Calculated properties

Within GGA-PBEsol, the (11-20) KHS surface in R3m, #160 (d_slab = 9.8 Å) (remark: doubtful: this method may have relaxed the cell to another structure than the given one) is found to have a surface formation energy of 0.22 J m-2.
Within GGA-PBEsol, Al substituting for In (next to 8 In, 2 La and 2 Y) in LaYIn6 in P4/mmm (1 in 24) is found to have a ΔE_sub of 0.33 eV.
Within vdW-DF3-opt1, the (001) AgInBi surface in Immm, #71 (d_slab = 17.6 Å) (remark: doubtful) is found to have a D(E) averaged from about 0.2 eV below to about 0.2 eV above EF of 0.446 states/eV per atom.
Zr12ON3 in P312, #149 was studied in GGA-PBEsol, where its volume equals 17.7 Å³/atom.
MoRuAl in I4mm, #107 was studied in BEEF-vdW, where its D(E) averaged from about 0.2 eV below to about 0.2 eV above EF equals 0.527 states/eV per atom and its mean Fermi velocity ⟨vF⟩ equals 4.313 10⁵ m/s.
Within r²SCAN, ordered Ge0.25Si0.75 in I-42d, #122 is found to have a calculated direct gap Eg,dir of 0.840 eV.
Nb replacing Ta (Nb_Ta) (site 2 of 2) in K2BaTa3O9 in P-3m1, #164 (1 in every 6 substituted) was studied in r²SCAN, where its D(E) averaged from about 0.4 eV below to about 0.4 eV above EF equals 0.143 states/eV per atom.
Within MACE-MPA-0 (machine-learned potential), the (100) LaIrAuGa2 surface in P4/nmm, #129 (d_slab = 6.4 Å) is found to have a surface formation energy of 0.93 J m-2.
Within GGA-PBEsol, the (010) Cd2ZnS2Te surface in Cm, #8 (d_slab = 6.2 Å) is found to have a conduction band minimum below the vacuum level of 3.85 eV.
Al substituting for In (site 1 of 3) in Pt3In2 in P63/mmc (1 in 16) was studied in PET-OMAD-S (machine-learned potential), where its ΔE_sub equals -0.80 eV.
Bi replacing Sb (Bi_Sb) in Ba2SrSb2 in P-3m1, #164 (1 in every 12 substituted) was studied in GGA-PBEsol, where its ΔE_sub equals 0.25 eV.
Within MS1, Te substituting for S (next to 2 Be) in MgBe2S3 in Cc (1 in 18) is found to have a calculated maximum gap around the Fermi energy of 3.355 eV and a calculated gap between the highest occupied and lowest unoccupied levels of 3.355 eV.
A (100)-oriented film of ScPd7Ge2 (thickness ≈ 8 Å, indices referred to the ordered cell) was studied in BEEF-vdW, where its calculated electronic band gap equals 0.00 eV.
Ta2SnTe6 in C2/m, #12 was studied in rVV10, where its volume equals 30.2 Å³/atom.
The (100) surface of Pd2CuAl in I4/mmm (8.0 Å film) was studied in r2SCAN+D3(BJ)-ATM (remark: doubtful), where its D(E) averaged from about 0.2 eV below to about 0.2 eV above EF equals 0.367 states/eV per atom.
Within TASK, Si replacing Al (Si_Al) (site 4 of 6) in Al6P3AsSb2 in P3m1, #156 (1 in every 18 substituted) (remark: doubtful) is found to have a net magnetic moment of the simulation cell (spin only) of 0.351 Bohr magnetons and a largest atomic spin magnetic moment of 0.016 Bohr magnetons.
The (10-10) surface of FrSnAs in P63mc (3.7 Å film) was studied in GGA-PBEsol, where its IP equals 3.62 eV.
the (101) Ti4CoSn surface in P4/mcc, #124 (d_slab = 8.0 Å) was studied in r²SCAN, where its surface formation energy equals 1.53 J m-2.
Within GGA-PBEsol, the (10-10) NaTl2CrCl6 surface in P-3m1, #164 (d_slab = 17.9 Å) is found to have a conduction band minimum below the vacuum level of 4.09 eV.
Within GGA-PBEsol, the (10-10) Ag5Cu surface in P-3m1, #164 (d_slab = 12.3 Å) is found to have a WF of 4.42 eV.
Within SCAN+rVV10, the (001) surface of HfZr2Rh3 in Immm (14.9 Å film) is found to have a D(E) averaged from about 0.2 eV below to about 0.2 eV above EF of 0.462 states/eV per atom.
Within HISS+SOC, a (001)-oriented film of ScZnIn2 (~7 Å thick ({0001} of the parent hexagonal lattice), outermost In replaced by Mg) is found to have a calculated electronic band gap of 0.00 eV.
Within GGA-PBEsol, SrMg5Ni2 in C2/m, #12 is found to have a D(E) averaged from about 0.4 eV below to about 0.4 eV above EF of 0.552 states/eV per atom.
the (010) Al2Cu surface in P2_1/m, #11 (d_slab = 9.7 Å) was studied in r2SCAN+D4, where its WF equals 4.35 eV.
Within SOGGA, As replacing Sn (As_Sn) in Cu2SnTe3 in Cm, #8 (1 in every 5 substituted) is found to have a D(E) averaged from about 0.4 eV below to about 0.4 eV above EF of 0.274 states/eV per atom.
Within GGA-PBEsol, Co2AgAl4 in R3m, #160 is found to have a length of lattice vector a of 2.783 Å and a c of 43.61 Å.
Within DD-r2SCANH, Na2CO3 in P6_3/mmc, #194 is found to have a calculated electronic band gap of 8.03 eV.
Within HSE, TiTaCo2Al4 in P4mm, #99 is found to have a D(E) averaged from about 0.4 eV below to about 0.4 eV above EF of 0.408 states/eV per atom, a G_Hill of 89.35 GPa, a Young's modulus (Voigt–Reuss–Hill average) of 221.7 GPa, a second-order elastic constant C11 of 257.8 GPa, a second-order elastic constant C12 of 120.8 GPa and a second-order elastic constant C13 of 73.05 GPa.
the (11-20) V2SnO6 surface in P-31m, #162 (d_slab = 4.9 Å) was studied in GGA-PBEsol, where its largest atomic spin magnetic moment equals 0.000 Bohr magnetons.
Within vdW-DF3-opt2, the (110) SrCaMgAsSb surface in Cmc2_1, #36 (d_slab = 8.7 Å) (remark: doubtful: it includes the strain energy of another functional's geometry) is found to have a surface formation energy of 0.96 J m-2.
Within r2SCAN+rVV10, CuNi5Se8 in F-43m, #216 is found to have a formation enthalpy of -0.35 eV/atom.
Within r2SCAN+D3(BJ), a freestanding sheet of 12H polytype of CdI2 in P-3m1, #164 (thickness of 2 layers) is found to have a conduction band minimum below the vacuum level of 3.83 eV.